DFT results

When Co4Al2CAs (P4mm, no. 99) is calculated with r²SCAN, the enthalpy of formation is 0.03 eV atom⁻¹.
We ran GGA-PBEsol on WNi12Ge3 (Im-3m, no. 229) and found that its enthalpy of formation is -0.27 eV atom⁻¹.
When CsTa2W7Si18C2N34 (Amm2, no. 38) is calculated with r²SCAN, the enthalpy of formation is -1.05 eV atom⁻¹.
We ran r2SCAN+rVV10 on ordered NaMg2In0.8Ga0.2Te4 (I-4, no. 82) and found that its enthalpy of formation is -0.85 eV atom⁻¹.
We ran r2SCAN+rVV10 on NaBa2La4Zn14Al6 (I4/mmm, no. 139) and found that its enthalpy of formation is -0.39 eV atom⁻¹.
When AgTiRuO6 (Cmmm, no. 65) is calculated with r²SCAN, the enthalpy of formation is -1.47 eV atom⁻¹.
We ran r²SCAN on spinel CdCr2O4 and found that its enthalpy of formation is -2.13 eV atom⁻¹.
We ran r2SCAN+rVV10 on ReBr4 (C2/m, no. 12) and found that its enthalpy of formation is -0.38 eV atom⁻¹.